First-principles data

We ran DFT-PBEsol on Al₂MoTi₃ in #123 and found that its softest optical mode frequency at q = 0 (negative if unstable) is 131.9 1/cm.
When AsHf₃Ta in #221 is calculated with MACE-MPA-0 (machine-learned potential), the ΔHf is 0.40 eV/atom.
We ran DFT-HSE06 on Cd₅HgS₄Se₂ in #164 and found that its ΔHf is -0.52 eV/atom.
We ran DFT-PBEsol on As₂CaMnRh in #22 (remark: doubtful: it relaxed to a cell whose proportions differ from the given one's by over 8%) and found that its atomic volume is 17.0 Å^3/atom.
We ran DFT-r2SCAN on In₂N₄ScY in #25 (-2% uniaxial deformation along [001]) and found that its elastic strain energy is 5.068 meV per atom and its σ_uniaxial (tensile > 0) is -6.191 GPa.
We ran HISS+SOC on Hf₂MgTi in #123 (remark: without LO-TO splitting) and found that its highest phonon wavenumber at q = 0 (without LO–TO splitting) is 243 1/cm.
We ran SCAN+rVV10 on BiOSe in #139 and found that its ΔHf is -0.77 eV/atom.
We ran DFT-HSE06 on GeMoO₂ in #166 (-3% uniaxial deformation along [112̄0]) and found that its DOS within ~0.2 eV of EF is 0.287 states/eV per atom, its Fermi velocity averaged over the Fermi surface is 6.826 10⁵ m/s and its σ_uniaxial (tensile > 0) is -6.135 GPa.